Computed values

Within r²SCAN, Cs2KRbAu2P2 [#6] is found to have an Au–neighbour distance averaged over the 2 closest atoms of 2.402 Å.
Fr4AgAu3S4 [#12] was studied in r²SCAN, where its Au–neighbour distance averaged over the 2 closest atoms equals 2.324 Å.
Within r²SCAN, Sr2AgAuO4 [#12] is found to have an Au–neighbour distance averaged over the 2 closest atoms of 2.020 Å and an Ag–neighbour distance averaged over the 2 closest atoms of 2.034 Å.
Within GGA-PBEsol, Fr2Ag3Au3S4 [#2] is found to have an Au–neighbour distance averaged over the 2 closest atoms of 2.320 Å.
AuBiO2 [#12] was studied in r²SCAN, where its Au–neighbour distance averaged over the 2 closest atoms equals 2.012 Å.